First-principles data

| compound | space group | system | method | result | measured |
|---|---|---|---|---|---|
| Al1 C3 Nb4 | P6_3/mmc | -0.75% strain applied along the [1-100] axis | GGA-PBEsol | lattice constant a 3.104 Å; lattice constant c 24.18 Å; density 7.124 g/cm³; mean distance to the nearest neighbour 2.261 Å; shortest distance from C to its first shell of neighbours 2.141 Å; longest distance from C to its first shell of neighbours 2.237 Å | unstrained Al1 C3 Nb4 (413 MAX phase, P63/mmc): density = 7 g/cm³; unstrained Al1 C3 Nb4 (P63/mmc): a = 3.13, c = 24.12 Å |
| ordered In0.5Ga0.5N | Cm | +1.5% strain applied along the [100] axis | GGA-PBE | energy relative to the unstrained cell 1.768 meV/atom; uniaxial stress, positive in tension 2.824 GPa | - |